DFT results

DD-PBE0 on HSE06 geometries predicts that the fluorine-vacancy pair (F_O–V_Ge) in α-quartz germanium dioxide [P3₁21] (charge 0, spin 1/2, about C1 symmetry, nucleus: F with 1 Ge at 1.71 Å, part of the defect, 2.91 Å from the atom with the most spin) has an isotropic ¹⁹F hyperfine coupling constant of -1.04 MHz, a ¹⁹F dipolar hyperfine coupling T (A∥ = A_iso + 2T) of 2.89 MHz and a Voronoi spin population of the atom of 0.000 electrons. rev-vdW-DF2 gives the reaction N2H4* → NH2NH* + H* on Ru(10-15) precovered with 1.2 dmpd per nm² (1.69 nm² cell, dmpd: 2,4-dimethylpentadienyl) (remark: not checked against measurements) a reaction energy for separately adsorbed reactants and products of -0.66 eV. RPBE//rev-vdW-DF2 gives O₂ on Cp-precovered Ir(111) (1.2 Cp/nm²) (surface cell area 1.61 nm²) (remark: the same calculation in rev-vdW-DF2 missed its lab check on clean surfaces; the clean surface's cell may differ in width) a change in E_ads with respect to the pristine surface (positive = less strongly bound) of 0.09 eV. HSE predicts that Al on Y's site next to a vacancy of O in cubic Y2O3 [Ia-3] (charge -1, spin 1/2, on the Y site with 6 O at a mean 2.28 Å, about C1 symmetry, nucleus: O with 4 Y at 2.25 to 2.31 Å, 4.16 Å from the atom with the most spin) has a ¹⁷O A_iso of -7.10 MHz, an axial component of the ¹⁷O hyperfine tensor, (A∥ − A_iso)/2 of -1.52 MHz, an eQV_zz/h at the ¹⁷O nucleus of -0.79 MHz, a η of 0.43, a Voronoi spin population of the atom of 0.025 electrons and a PAW-sphere s spin population of the atom of 0.001 electrons.